Calculated properties

crystal, system, functional, remark, result
α-cristobalite SiO2(101) with 2.4 OSiMe3 and 2.4 OH per nm², "surface C atom (bonded to 3 H, and to O of the adsorbate; 1.3 Å below the adsorbate-free surface's top heavy atom) beside reacted RuO4 (turned into CH3O4Ru (with CH3 from the slab, on Si)), coverage 0.61 per nm²", r2SCAN+rVV10, one of several forms of this termination; other products may be lower, shortest bond length C-H 1.09 Å; longest bond length C-H 1.10 Å; bond length C-O (to the adsorbate) 1.42 Å
monoclinic HfO2(-111) hydroxylated to 2.3 bridged and 2.3 terminal OH groups/nm², "C atom (in C7H9Ru; bonded to 2 H and 2 C) of the adsorbed product of the step O-H* + Ru(EtCp)2 → O-Ru(EtCp)* + EtCpH, adsorption density 0.76 nm⁻²", r2SCAN+rVV10, the product may have lower forms, shortest bond length C-H 1.09 Å; longest bond length C-H 1.10 Å; shortest bond length C-C 1.50 Å; longest bond length C-C 1.52 Å; height above the adsorbate-free surface's top heavy atom 2.6 Å